Computed values

## Br grain-boundary diffusion in fcc Rh along the Σ5 (310)[001] symmetric tilt boundary
DFT (r2SCAN) results
remark: this method missed its lab check
Q ∥ [001] (incl. any defect formation): 1.64 eV
Q ∥ [1-30] (incl. any defect formation): 1.64 eV
change in diffusion activation energy from bulk to boundary (direction of lowest activation energy): -1.24 eV
activation energy of the triple product sδD_gb minus that of bulk diffusion (easiest direction): -2.82 eV